Computed values

## 3C-CSi, Fe at an interstitial site (Fe_i), neutral, 2 unpaired electrons
r²SCAN results
4th to 6th shortest Fe–Si interatomic distance: 2.32 Å
bond-stretching force constant k between Fe and its 4th through 6th closest Si atoms: 3.8 eV/Å²

## diamond cubic Si [No. 227], Fe at an interstitial site (Fe_i), charge +1, 3 unpaired electrons
HSE06 results
remark: its small supercell probably lowers the symmetry; rough, as its electronic state depends on the k-points
distance between Fe and its 5th closest Si neighbour: 2.65 Å
spring constant along the line from iron to the 5th closest silicon atom: 1.3 eV/Å²
6th to 7th shortest Fe–Si interatomic distance: 2.68 Å
bond-stretching force constant k between Fe and its 6th through 7th closest Si atoms: 1.2 eV/Å²
8th to 10th shortest Fe–Si interatomic distance: 2.81 Å
bond-stretching force constant k between Fe and its 8th through 10th closest Si atoms: 1.3 eV/Å²